Simulation summary

crystal	system	theory	remark	result
Sb_Si at the coincidence interface of Pnma NiSi(010) and WC-type TaN(0001) terminated by Ta	substituting on the most open Si site, one solute atom per 1.42 nm², matched at 5:19 surface cells, rotated by 7.4°, TaN strained by 3.5% and -3%	DFT-r2SCAN	not checked against measurements; an idealized interface, with no sites tried inside the TaN	segregation energy relative to a substitutional site in bulk NiSi (negative = favorable segregation) -0.36 eV
phosphorus substituted for silicon at the (111) twin boundary in MnP-structured NiSi	one solute atom per 1.14 nm²	DFT-PBEsol	not checked against measurements	E_seg at the most stable segregation site, relative to a substitutional site in bulk NiSi (negative if bound) -0.38 eV